Simulation summary

Calculations on the NaTaO$_3$/BaTiO$_3$ heterojunction grown on NaTaO$_3$(001) with a dielectric-dependent hybrid + spin-orbit coupling (remark: this method failed a lab check: barrier for electrons) yield an electron barrier from the first layer into the second of -0.552 eV.

With HSE06 + spin-orbit coupling, we obtain for Al0.8125Ga0.1875Sb/In0.375Al0.625As on AlAs0.4375Sb0.5625(001) an electron barrier from the first layer into the second of -0.332 eV, a hole barrier from the first layer into the second of 0.708 eV, a calculated first layer's gap of 1.109 eV and a calculated second layer's gap of 1.486 eV.

Calculations on the In$_{0.1875}$Al$_{0.6875}$Ga$_{0.125}$N/GaN heterojunction grown on ZnO(0001) with HSE06 + spin-orbit coupling yield an electron barrier from the first layer into the second of -0.285 eV, a calculated first layer's gap of 3.688 eV and a calculated second layer's gap of 3.036 eV.

Calculations on the In$_{0.4375}$Ga$_{0.5625}$P/Al$_{0.875}$Ga$_{0.125}$As$_{0.9375}$P$_{0.0625}$ heterojunction grown on GaAs(110) with HSE06 + spin-orbit coupling yield an electron barrier from the first layer into the second of -0.008 eV, a hole barrier from the first layer into the second of 0.050 eV, a calculated first layer's gap of 1.942 eV and a calculated second layer's gap of 1.984 eV.

With a dielectric-dependent hybrid + spin-orbit coupling, we obtain for Ba0.5Sr0.5Zr0.75Ti0.25O3/PbZr0.5Sn0.5O3 on Ba0.5Sr0.5Zr0.75Ti0.25O3(001) (remark: this method failed a lab check: barrier for electrons) an electron barrier from the first layer into the second of -0.033 eV.

Calculations on the Al$_{0.3125}$Ga$_{0.6875}$P/AlP heterojunction grown on AlP(110) with HSE06 + spin-orbit coupling yield an electron barrier from the first layer into the second of -0.408 eV, a hole barrier from the first layer into the second of 0.434 eV, a calculated first layer's gap of 2.224 eV and a calculated second layer's gap of 2.250 eV.

Calculations on the PbTiO$_3$/KTa$_{0.5}$Sb$_{0.5}$O$_3$ heterojunction grown on PbTiO$_3$(001) with a dielectric-dependent hybrid + spin-orbit coupling (remark: this method failed a lab check: barrier for electrons) yield an electron barrier from the first layer into the second of 1.245 eV.

With HSE06 + spin-orbit coupling, we obtain for the Al$_{0.75}$Ga$_{0.25}$As$_{0.3125}$P$_{0.5625}$Sb$_{0.125}$/Ge heterojunction grown on Ge(110) (remark: this method failed a lab check: barrier for electrons) an electron barrier from the first layer into the second of 0.038 eV.

Calculations on the In$_{0.625}$Ga$_{0.375}$As$_{0.5}$Sb$_{0.5}$/In$_{0.5}$Al$_{0.5}$As$_{0.4375}$Sb$_{0.5625}$ heterojunction grown on GaSb(001) with HSE06 + spin-orbit coupling yield an electron barrier from the first layer into the second of 0.530 eV, a hole barrier from the first layer into the second of 0.222 eV, a calculated first layer's gap of 0.251 eV and a calculated second layer's gap of 1.003 eV.

With HSE06 + spin-orbit coupling, we obtain for the In$_{0.0625}$Al$_{0.625}$Ga$_{0.3125}$As$_{0.875}$Sb$_{0.125}$/In$_{0.1875}$Al$_{0.8125}$As$_{0.5625}$Sb$_{0.4375}$ heterojunction grown on InP(001) an electron barrier from the first layer into the second of 0.182 eV, a hole barrier from the first layer into the second of -0.118 eV, a calculated first layer's gap of 1.486 eV and a calculated second layer's gap of 1.549 eV.

Calculations on the β-Al$_{1.5}$In$_{0.25}$Ga$_{0.25}$O$_3$/β-Al$_{1.25}$Ga$_{0.75}$O$_3$ heterojunction grown on β-Ga$_2$O$_3$(010) with a dielectric-dependent hybrid + spin-orbit coupling yield an electron barrier from the first layer into the second of 0.315 eV, a calculated first layer's gap of 6.176 eV and a calculated second layer's gap of 6.367 eV.

Calculations on PbZrO3/Ba0.5Sr0.5Zr0.75Sn0.25O3 on BaSnO3(001) with a dielectric-dependent hybrid + spin-orbit coupling (remark: this method failed a lab check: barrier for electrons) yield an electron barrier from the first layer into the second of 1.218 eV.

With HSE06 + spin-orbit coupling, we obtain for the Al$_{0.3125}$Ga$_{0.6875}$N/Al$_{0.5625}$Ga$_{0.4375}$N heterojunction grown on GaN(0001) an electron barrier from the first layer into the second of 0.313 eV, a calculated first layer's gap of 3.795 eV and a calculated second layer's gap of 4.217 eV.

Calculations on the Al$_{0.125}$Ga$_{0.875}$Sb/InAs heterojunction grown on InAs(110) with HSE06 + spin-orbit coupling yield an electron barrier from the first layer into the second of -1.027 eV, a hole barrier from the first layer into the second of 0.586 eV, a calculated first layer's gap of 0.741 eV and a calculated second layer's gap of 0.300 eV.

Calculations on the Al$_{0.8125}$Ga$_{0.1875}$As/Al$_{0.625}$Ga$_{0.375}$As heterojunction grown on GaAs(110) with HSE06 + spin-orbit coupling yield an electron barrier from the first layer into the second of 0.100 eV, a hole barrier from the first layer into the second of -0.110 eV, a calculated first layer's gap of 1.961 eV and a calculated second layer's gap of 1.952 eV.

Calculations on the In$_{0.4375}$Ga$_{0.5625}$As$_{0.0625}$P$_{0.9375}$/In$_{0.0625}$Al$_{0.9375}$As heterojunction grown on GaAs(001) with HSE06 + spin-orbit coupling yield an electron barrier from the first layer into the second of -0.006 eV, a hole barrier from the first layer into the second of 0.048 eV, a calculated first layer's gap of 1.881 eV and a calculated second layer's gap of 1.923 eV.

With a dielectric-dependent hybrid + spin-orbit coupling, we obtain for the KTa$_{0.25}$Nb$_{0.75}$O$_3$/NaTaO$_3$ heterojunction grown on KTa$_{0.25}$Nb$_{0.75}$O$_3$(001) (remark: this method failed a lab check: barrier for electrons) an electron barrier from the first layer into the second of 0.946 eV.

With HSE06 + spin-orbit coupling, we obtain for the Si$_{0.0625}$Ge$_{0.9375}$/Si$_{0.34375}$Ge$_{0.65625}$ heterojunction grown on Ge(001) an electron barrier from the first layer into the second of -0.183 eV, a hole barrier from the first layer into the second of 0.160 eV, a calculated first layer's gap of 0.760 eV and a calculated second layer's gap of 0.737 eV.

Calculations on the β-AlIn$_{0.5}$Ga$_{0.5}$O$_3$/β-Al$_{0.25}$Ga$_{1.75}$O$_3$ heterojunction grown on β-Ga$_2$O$_3$($\bar{2}$01) with a dielectric-dependent hybrid + spin-orbit coupling yield an electron barrier from the first layer into the second of -0.132 eV, a calculated first layer's gap of 5.128 eV and a calculated second layer's gap of 5.247 eV.

With a dielectric-dependent hybrid + spin-orbit coupling, we obtain for the KTa$_{0.5}$Nb$_{0.5}$O$_3$/SrHfO$_3$ heterojunction grown on SrHfO$_3$(001) (remark: this method failed a lab check: barrier for electrons) an electron barrier from the first layer into the second of 2.728 eV.

Calculations on the Si$_{0.53125}$Ge$_{0.46875}$/Si heterojunction grown on Si$_{0.75}$Ge$_{0.25}$(001) with HSE06 + spin-orbit coupling yield an electron barrier from the first layer into the second of -0.324 eV, a hole barrier from the first layer into the second of 0.365 eV, a calculated first layer's gap of 0.920 eV and a calculated second layer's gap of 0.961 eV.

Calculations on the In$_{0.5625}$Ga$_{0.4375}$As$_{0.3125}$P$_{0.6875}$/In$_{0.75}$Ga$_{0.25}$P heterojunction grown on GaAs(110) with HSE06 + spin-orbit coupling yield an electron barrier from the first layer into the second of 0.022 eV, a hole barrier from the first layer into the second of 0.142 eV, a calculated first layer's gap of 1.457 eV and a calculated second layer's gap of 1.621 eV.

With HSE06 + spin-orbit coupling, we obtain for the Al$_{0.5}$Ga$_{0.5}$Sb/Al$_{0.125}$Ga$_{0.875}$As$_{0.3125}$Sb$_{0.6875}$ heterojunction grown on GaSb(001) an electron barrier from the first layer into the second of -0.590 eV, a hole barrier from the first layer into the second of -0.121 eV, a calculated first layer's gap of 1.184 eV and a calculated second layer's gap of 0.473 eV.

With a dielectric-dependent hybrid + spin-orbit coupling, we obtain for the KTa$_{0.25}$Nb$_{0.75}$O$_3$/LaGaO$_3$ heterojunction grown on KTa$_{0.25}$Nb$_{0.75}$O$_3$(001) (remark: this method failed a lab check: barrier for electrons) an electron barrier from the first layer into the second of 2.316 eV.

With HSE06 + spin-orbit coupling, we obtain for the ZnS$_{0.625}$Te$_{0.375}$/MgS heterojunction grown on GaAs(001) an electron barrier from the first layer into the second of 0.416 eV, a hole barrier from the first layer into the second of 2.089 eV, a calculated first layer's gap of 2.030 eV and a calculated second layer's gap of 4.534 eV.

With HSE06 + spin-orbit coupling, we obtain for In0.3125Ga0.6875P/In0.5625Al0.4375P on GaAs(001) an electron barrier from the first layer into the second of -0.024 eV, a hole barrier from the first layer into the second of 0.267 eV, a calculated first layer's gap of 1.960 eV and a calculated second layer's gap of 2.203 eV.

With HSE06 + spin-orbit coupling, we obtain for the In$_{0.5625}$Ga$_{0.4375}$As$_{0.875}$Sb$_{0.125}$/InAs$_{0.375}$Sb$_{0.625}$ heterojunction grown on Al$_{0.6875}$Ga$_{0.3125}$Sb(001) (remark: a layer has next to no gap) an electron barrier from the first layer into the second of 0.252 eV, a hole barrier from the first layer into the second of -0.309 eV, a calculated first layer's gap of 0.031 eV and a calculated second layer's gap of -0.025 eV.

With a dielectric-dependent hybrid + spin-orbit coupling, we obtain for the β-Al$_{1.25}$In$_{0.5}$Ga$_{0.25}$O$_3$/β-In$_{0.25}$Ga$_{1.75}$O$_3$ heterojunction grown on β-Ga$_2$O$_3$(001) an electron barrier from the first layer into the second of -0.562 eV, a calculated first layer's gap of 5.597 eV and a calculated second layer's gap of 4.863 eV.

With HSE06 + spin-orbit coupling, we obtain for the Ge/GaAs$_{0.4375}$P$_{0.5625}$ heterojunction grown on Ge(110) (remark: this method failed a lab check: barrier for electrons) an electron barrier from the first layer into the second of 0.197 eV.

With a dielectric-dependent hybrid + spin-orbit coupling, we obtain for the KTaO$_3$/LaScO$_3$ heterojunction grown on YLuO$_3$(001) (remark: this method failed a lab check: barrier for electrons) an electron barrier from the first layer into the second of 2.459 eV.

Calculations on In0.5625Ga0.4375As0.8125Sb0.1875/In0.75Ga0.25As on GaSb(001) with HSE06 + spin-orbit coupling yield an electron barrier from the first layer into the second of -0.093 eV, a hole barrier from the first layer into the second of 0.157 eV, a calculated first layer's gap of 0.129 eV and a calculated second layer's gap of 0.194 eV.

Calculations on the MgS$_{0.5625}$Se$_{0.4375}$/Hg$_{0.6875}$Mg$_{0.3125}$S$_{0.75}$Te$_{0.25}$ heterojunction grown on InP(110) with HSE06 + spin-orbit coupling yield an electron barrier from the first layer into the second of -1.509 eV, a hole barrier from the first layer into the second of -1.343 eV, a calculated first layer's gap of 3.666 eV and a calculated second layer's gap of 0.813 eV.